crystal & space group & theory & remark & result \\
\hline
tetragonal Na2CoP & #129 & r²SCAN & - & magnetization M 0.0 μ_B/atom \\
GaMo$_2$V$_3$C$_4$ & No. 194 & r²SCAN & - & bulk modulus 258 GPa \\
Mn$_5$LiO$_6$ & No. 157 & r²SCAN+U & the magnetic order is undecided & largest local moment 3.89 μB; spontaneous magnetization 0.37 T; absolute value of the spin polarization at E$_F$ 9 %; magnetic energy difference ΔE = E$_{other}$ − E$_{FM}$ (lowest-energy other order) -38 meV per magnetic atom \\
Mn$_2$Ba$_2$SbAs$_3$ & No. 44 & r²SCAN & - & mean atomic volume 27 Å³ per atom \\